First-principles data

rhombohedral InSiTe3 (R-3), light: sun, lifetime: 1, gap: HSE06, bands: semilocal by HSE06, with r2SCAN's spin-orbit correction -> calculated band-gap energy (Eg) in the PV cell 1.15 eV